{"compound": "BaCu2O2", "space_group": "I41/amd", "method": "HSE06 with spin-orbit coupling where it matters, at 300 K", "density of states effective mass of holes calculated with the HSE06 hybrid functional [m₀]": 1.96}
{"compound": "HgZn2S3", "space_group": "Cc, #9", "method": "HSE06 with spin-orbit coupling where it matters, at 300 K", "density of states effective mass of holes calculated with the HSE06 hybrid functional [m₀]": 1.26}
{"compound": "Ga2SiTe", "space_group": "I-42d", "method": "HSE06 with spin-orbit coupling where it matters, at 300 K", "density of states effective mass of holes calculated with the HSE06 hybrid functional [m₀]": 0.31}
{"compound": "wurtzite aluminium nitride", "method": "HSE06 with spin-orbit coupling where it matters, at 300 K", "density of states effective mass of holes calculated with the HSE06 hybrid functional [m₀]": 1.65}
{"compound": "stannite CuZn2InS4", "space_group": "I-42m, #121", "method": "HSE06 with spin-orbit coupling where it matters, at 300 K", "density of states effective mass of holes calculated with the HSE06 hybrid functional [m₀]": 1.64}
{"compound": "Zn2GeSiP4", "space_group": "I-4, #82", "method": "HSE06 with spin-orbit coupling where it matters, at 300 K", "density of states effective mass of holes calculated with the HSE06 hybrid functional [m₀]": 0.58}
{"compound": "HoInTe2", "space_group": "R-3m, #166", "method": "HSE06 with spin-orbit coupling where it matters, at 300 K", "remark": "without spin-orbit coupling", "density of states effective mass of holes calculated with the HSE06 hybrid functional [m₀]": 0.15}
{"compound": "luzonite-type In0.25Ga0.75As", "method": "HSE06 with spin-orbit coupling where it matters, at 300 K", "density of states effective mass of holes calculated with the HSE06 hybrid functional [m₀]": 0.65}
{"compound": "ZnAlAsS", "space_group": "Pmn21, #31", "method": "HSE06 with spin-orbit coupling where it matters, at 300 K", "density of states effective mass of holes calculated with the HSE06 hybrid functional [m₀]": 1.20}
{"compound": "Cu2HgGeTe3Se", "space_group": "Cm, #8", "method": "HSE06 with spin-orbit coupling where it matters, at 300 K", "density of states effective mass of holes calculated with the HSE06 hybrid functional [m₀]": 0.33}
{"compound": "YAg3Te3", "space_group": "R-3, #148", "method": "HSE06 with spin-orbit coupling where it matters, at 300 K", "density of states effective mass of holes calculated with the HSE06 hybrid functional [m₀]": 0.29}
{"compound": "AgTe", "space_group": "Pnma", "method": "HSE06 with spin-orbit coupling where it matters, at 300 K", "density of states effective mass of holes calculated with the HSE06 hybrid functional [m₀]": 0.99}
{"compound": "Tl2HgSnTe4", "space_group": "I-42m, #121", "method": "HSE06 with spin-orbit coupling where it matters, at 300 K", "density of states effective mass of holes calculated with the HSE06 hybrid functional [m₀]": 0.49}
{"compound": "CdZn2Te3", "space_group": "Cc", "method": "HSE06 with spin-orbit coupling where it matters, at 300 K", "density of states effective mass of holes calculated with the HSE06 hybrid functional [m₀]": 0.69}
{"compound": "Cu2HgSiTe2Se2", "space_group": "C2, #5", "method": "HSE06 with spin-orbit coupling where it matters, at 300 K", "density of states effective mass of holes calculated with the HSE06 hybrid functional [m₀]": 0.38}
{"compound": "kesterite Ag2ZnGeS4", "space_group": "I-4, #82", "method": "HSE06 with spin-orbit coupling where it matters, at 300 K", "density of states effective mass of holes calculated with the HSE06 hybrid functional [m₀]": 1.53}
{"compound": "ZnTiN2", "space_group": "Pna21", "method": "HSE06 with spin-orbit coupling where it matters, at 300 K", "density of states effective mass of holes calculated with the HSE06 hybrid functional [m₀]": 5.17}
{"compound": "AgGa2AsSe2", "space_group": "I-4m2, #119", "method": "HSE06 with spin-orbit coupling where it matters, at 300 K", "density of states effective mass of holes calculated with the HSE06 hybrid functional [m₀]": 0.41}
{"compound": "ordered Cd0.75Zn0.25Se", "space_group": "P-43m, #215", "method": "HSE06 with spin-orbit coupling where it matters, at 300 K", "density of states effective mass of holes calculated with the HSE06 hybrid functional [m₀]": 1.16}
{"compound": "Cu2ZnSnSe2S2", "space_group": "Fmm2, #42", "method": "HSE06 with spin-orbit coupling where it matters, at 300 K", "density of states effective mass of holes calculated with the HSE06 hybrid functional [m₀]": 0.72}
{"compound": "Ag2CdGeTe3Se", "space_group": "Cm", "method": "HSE06 with spin-orbit coupling where it matters, at 300 K", "density of states effective mass of holes calculated with the HSE06 hybrid functional [m₀]": 0.36}
{"compound": "PbDyCuSe3", "space_group": "Pnma", "method": "HSE06 with spin-orbit coupling where it matters, at 300 K", "remark": "without spin-orbit coupling", "density of states effective mass of holes calculated with the HSE06 hybrid functional [m₀]": 2.20}
{"compound": "ordered Hg0.25Cd0.75S", "space_group": "P-43m, #215", "method": "HSE06 with spin-orbit coupling where it matters, at 300 K", "density of states effective mass of holes calculated with the HSE06 hybrid functional [m₀]": 1.71}
{"compound": "Ga2GeTe4", "space_group": "I-4, #82", "method": "HSE06 with spin-orbit coupling where it matters, at 300 K", "density of states effective mass of holes calculated with the HSE06 hybrid functional [m₀]": 1.76}